1. Pb3CdS2Se2 (No. 166): TPSS (remark: doubtful: it includes the strain energy of another functional's geometry) energy of formation -0.56 eV per atom
2. Ba2CrNbS4O2 (No. 139): r2SCAN (remark: not the ground state) energy of formation -2.04 eV per atom
3. Ir3P3I5Cl (P31m): vdW-DF2 energy of formation -0.43 eV per atom
4. CaPt2GaSi (No. 107): rMS-RPBEl energy of formation -0.85 eV per atom
5. Pb7S2Se2Te3 (No. 166): PBEsol energy of formation -0.46 eV per atom
6. Rb2SrCdCl6 (No. 225): PBEsol energy of formation -1.90 eV per atom
7. CaTaNO2 (No. 140): MACE-MPA-0+D3(BJ) (machine-learned potential) energy of formation -2.57 eV per atom
8. Y3Se2SF3 (No. 155): PBEsol energy of formation -2.94 eV per atom
9. RbCsZnO2 (I4mm): r²SCAN+D3(BJ) energy of formation -1.42 eV per atom
10. NaRhSe2 (No. 166): PBEsol energy of formation -0.69 eV per atom
11. Ti3Al3Si2C4 (No. 164): AM05 energy of formation -0.30 eV per atom
12. SrIrO6I (No. 149): BLYP energy of formation -1.12 eV per atom
13. MgLa2ZrO6 (No. 12): MS1 energy of formation -3.47 eV per atom
14. NbMoRhAl5 (No. 25): r2SCAN energy of formation -0.45 eV per atom
15. CdMnSn (No. 129): LDA (remark: not the ground state; doubtful: it includes the strain energy of another functional's geometry) energy of formation 0.30 eV per atom
16. Zr2In (No. 194): vdW-DF-C09 energy of formation -0.29 eV per atom
17. CaPb2Br6 (No. 12): LDA (remark: doubtful: it includes the strain energy of another functional's geometry) energy of formation -1.56 eV per atom
18. Pb5Se4Te (No. 71): PBEsol energy of formation -0.50 eV per atom
19. Mg3AgAl3Ge2 (No. 189): WC (remark: doubtful: it includes the strain energy of another functional's geometry) energy of formation -0.18 eV per atom
20. KBiSeTe (R3m): PBEsol energy of formation -0.69 eV per atom
21. AgCu (No. 221): LDA energy of formation 0.11 eV per atom
22. AlHfPtPd (No. 216): TM (remark: doubtful: it includes the strain energy of another functional's geometry) energy of formation -0.90 eV per atom
23. InGaNAs (No. 31): MS1 energy of formation -0.08 eV per atom
24. Ca2La2Zn (No. 63): r²SCAN+SOC energy of formation -0.07 eV per atom
25. MoNiAl2 (No. 123): optB88-vdW energy of formation -0.34 eV per atom
26. Hg2CdTe3 (No. 44): r2SCAN energy of formation -0.32 eV per atom
27. HfV2C2 (No. 166): optB88-vdW (remark: doubtful: it includes the strain energy of another functional's geometry) energy of formation -0.68 eV per atom
28. In3AlN3Sb (No. 8): r²SCAN-L energy of formation -0.12 eV per atom
29. Sn3Se2Te (No. 11): MACE-MPA-0 (machine-learned potential) energy of formation -0.39 eV per atom
30. Y2H2ClI3 (No. 156): PET-OMat-S+D3(BJ) (machine-learned potential) energy of formation -1.63 eV per atom
31. NbRuIrMo (No. 47): mBEEF energy of formation -0.26 eV per atom
32. SrLa3Zn2 (P4/mmm): r2SCAN energy of formation -0.18 eV per atom